Simulation summary

Task: estimate the r2SCAN+rVV10 result for Cu3Si2Bi3 (P1).
Answer: volume 21.7 Å^3/atom

Q: What does r2SCAN give for Rh3V2O10 (P42/mnm)?
A: The bulk elastic modulus is 252 GPa.

Q: What does r2SCAN with spin-orbit coupling give for Hg4BiLiS3 (P-43m, No. 215)?
A: The signed inversion gap at the r2SCAN level (positive if normal, negative if inverted) is -1.31 eV.

Q: What does r2SCAN give for the (110) face of chalcopyrite cadmium silicon arsenide (I-42d, No. 122)?
A: The E_vac − E_VBM is 5.43 eV.

Q: What does r2SCAN give for In2TiGe (P21, No. 4)?
A: The mass density is 6.56 g cm⁻³, the cohesion energy is 3.64 eV atom⁻¹ and the DOS at the Fermi level is 0.35 per eV per atom.

Q: What does r2SCAN+U+rVV10 give for GaSb3O6 (Cc, No. 9) (spin polarization neglected)?
A: The volume is 15.0 Å^3/atom.

Q: What does r2SCAN give for GaSc2B2 (Cmmm, No. 65)?
A: The total magnetic moment per atom is 0.00 Bohr magnetons per atom.

Task: estimate the r2SCAN result for FeSi2B12 (Pnma).
Answer: total magnetic moment per atom 0.00 Bohr magnetons per atom

Task: estimate the r2SCAN result for the (12-3) face of GaNi5Ti6 (P-1, No. 2).
Answer: WF 4.09 eV

Task: estimate the r2SCAN+rVV10 result for BiCuC2O6 (Pna21, No. 33).
Answer: mass density 5.24 g cm⁻³, energy above the convex hull of competing phases 61 meV per atom and cohesion energy 5.18 eV atom⁻¹

Q: What does r2SCAN give for the (111) face of Y2NF3 (P42/mcm, No. 132)?
A: The E_vac − E_VBM is 4.63 eV.

Task: estimate the r2SCAN+rVV10 result for VAlSeS3 (P21/m, No. 11).
Answer: mass density 3.66 g cm⁻³, energy above the convex hull of competing phases 53 meV per atom, cohesion energy 4.43 eV atom⁻¹ and DOS at the Fermi level 0.16 per eV per atom

Q: What does r2SCAN+rVV10 give for AuTaSbS5 (P-1)?
A: The mass density is 6.18 g cm⁻³, the energy above the convex hull of competing phases is 73 meV per atom, the cohesion energy is 4.31 eV atom⁻¹ and the DOS at the Fermi level is 0.13 per eV per atom.

Q: What does r2SCAN+rVV10 give for In3ScSe6 (R3m, No. 160)?
A: The mass density is 5.33 g cm⁻³, the energy above the convex hull of competing phases is 11 meV per atom and the cohesion energy is 3.82 eV atom⁻¹.

Task: estimate the HSE06 result for chromium diiodide (CrI2) (I41/amd, No. 141).
Answer: theoretical smallest direct gap 2.48 eV

Task: estimate the r2SCAN+U result for Mo2O5 (Pnna).
Answer: modulus of rigidity 26 GPa and Young's modulus of elasticity 65 GPa